When NbIrGa (P-6m2) is calculated with r2SCAN, the plasma frequency is 5.79 eV, the root mean square (RMS) electron velocity on the Fermi surface is 7.34 ×10⁵ m/s, the product of resistivity and mean free path is 10.9 ×10⁻¹⁶ Ω m², the minimum plasma frequency is 4.72 eV, the largest intraband plasma frequency is 7.48 eV and the ρλ product along the best axis is 6.37 ×10⁻¹⁶ Ω m².
When Cr3Si-type AlMo₃ is calculated with r2SCAN, the average Mo Bader charge is -0.36 e and the average Al Bader charge is 1.09 e.